First-principles data

Formula  Symmetry  Theory  Remark  Static relative permittivity  observed
SrGeO3  Pm-3m  HSE06+D3  -  18.4  static permittivity 100 (perovskite, approximate, powdered compact, capacitance at 100 kHz, decompressed high-pressure phase, far-IR reflectivity and capacitance)
siderite (FeCO₃)  -  HSE06+D3  D3 may have made this false  7.6  static permittivity 6.78 (siderite, average value, mineral powder)
Ta₂ZnO₆  P4₂/mnm  PBE0  -  38.7  Ta2ZnO6 (Pbcn): static permittivity 38 (ceramic, 298 K)
1T-ZrS₂  -  HSE06+D3  -  27.9  static permittivity 34.5 (CdI2 type, in the basal plane, 298 K, from oscillator fit to reflectance, infrared reflectance)